Simulation summary

formula  case  theory  remark  BE(Ru 3d5/2) relative to the Fermi edge with single-line experimental calibration [eV]  Ru 3d5/2 CLS relative to the substrate component [eV]
bare Ru(0001)  surface Ru atom (bonded to H and 9 Ru, and to C of the adsorbate; level with the adsorbate-free surface's top heavy atom) beside reacted thiophene (rearranged), coverage 0.99 per nm²  RPBE ΔSCF on r²SCAN+rVV10 geometries  its lab check passed, but had no case like this; other products may be lower  279.81  -0.18